In4TeS3 (space group Pm) was studied in r2SCAN (remark: doubtful: the cell and its end members may not have kept one structure), where its energy of mixing ΔE_mix (reference states: InS and InTe, both in space group Pnnm) equals 23.59 meV atom⁻¹. Within WC, In4Te3S (space group No. 6) (remark: doubtful: it includes the strain energy of another functional's geometry) is found to have an energy of mixing ΔE_mix (reference states: InS and InTe, both in space group Pnnm) of 31.95 meV atom⁻¹.